Compound & Space group & Case & Theory & Result \\
\hline
gallium vanadium oxide GaV3O8 & No. 8 & - & HSE06 hybrid DFT & energy of formation -2.37 eV per atom \\
osmium silicide OsSi & No. 221 & (210) face & r2SCAN meta-GGA & surface energy 2.24 J/m² \\